DFT results

Compound; Space group; Case; Theory; Remark; Result
Ni3In; Pm-3m; ε_[001] = +2.4%, uniaxial; WC; -; "DOS within ~0.2 eV of E_F 1.040 states/eV per atom; avg. Fermi velocity v_F 2.283 10⁵ m/s; spin polarization ratio near the Fermi energy -47.39 %; largest local spin magnetic moment μ_spin 0.260 μB"
Zr3V2CN4; P3m1; -; r2SCAN; -; "DOS within ~0.2 eV of E_F 0.359 states/eV per atom; spin polarization ratio near the Fermi energy 0.84 %; largest local spin magnetic moment μ_spin 0.558 μB"
A15 Cr3Ge; -; biaxial ε_∥ = -3%, (111) plane; SCAN; -; DOS within ~0.2 eV of E_F 0.715 states/eV per atom
VPd3; Pm-3m; -; r²SCAN+rVV10; not the ground state; "DOS within ~0.2 eV of E_F 1.195 states/eV per atom; avg. Fermi velocity v_F 2.403 10⁵ m/s; spin polarization ratio near the Fermi energy 79.45 %; largest local spin magnetic moment μ_spin 1.630 μB"